DFT results

* Ba6Y6RhPd24Zn8 [Pm-3m], species: N2 O2: DFT-r2SCAN energy released on N2 uptake 5.44 eV per molecule, first-step gravimetric N2 capacity 0.7 %, energy released on O2 uptake 11.31 eV per molecule, first-step gravimetric O2 capacity 1.0 %